Computed values

When the coherent twin boundary with (111) as the twin plane in cubic aluminium antimonide (F-43m, #216) (rotation twin, p = 10×10²⁰ cm⁻³) is calculated with DFT (r2SCAN) (remark: not checked against measurements), the fault energy per unit area is 12.2 mJ/m².

We ran PBEsol on r2SCAN geometries on the I_2 stacking fault on (0001) in hexagonal rhenium (P6_3/mmc, #194) (remark: not checked against measurements) and found that its fault energy per unit area is 221 mJ/m².

When the antiphase boundary on (112) in InSb (F-43m) (after sliding sideways from the ideal structure, mean of two inequivalent boundaries) is calculated with HSE06 on r2SCAN geometries (remark: not checked against measurements; the cell has little or no gap; the two boundaries charge each other, so it depends on their spacing), the fault energy per unit area is 340 mJ/m².

We ran PBEsol on r2SCAN geometries on the (111) ISF in fcc Cu0.917Ga0.083 solid solution with random site occupancy (in the absence of segregation) (remark: the same calculation in r2SCAN missed its lab check) and found that its SFE is 1.5 mJ/m².